We ran GGA-PBEsol on Zn$_8$Se$_4$TeS$_3$ (R3m) and found that its formation energy from the elements is -0.66 eV/atom.

We ran HSE on In substituting for Sn (site 2 of 3) in SnGe (P-1) (1 in 12) and found that its average DOS within approximately ±0.4 eV of the Fermi level is 0.167 states/eV per atom.